DFT (PBEsol) run on antipolar orthorhombic (Pbca) Hf0.5Zr0.5O2 with Si on 6.25% of the cation sites, clamped to the polar phase's (001) plane at +1% biaxial strain, in its own lowest orientation, one quasi-random Hf15Zr15Si2O64 cell (remark: not checked against measurements) finished: relative energy ΔE (vs. monoclinic film) = 88.4 meV per formula unit